First-principles data

## Si(111) slab with F surface coverage of 10.4 atoms per square nanometre, built from the bare (2×2) surface with adatoms and rest atoms, 1.53 nm² slab cell
r2SCAN+rVV10 results
remark: a rebuilt layer, which a real surface needn't reach; from a provisional projection
⟨ICOHP⟩ of F–Si bonds, added F bound to 1 Si: -8.36 eV
⟨ICOBI⟩(F–Si), added F, CN_Si = 1: 0.68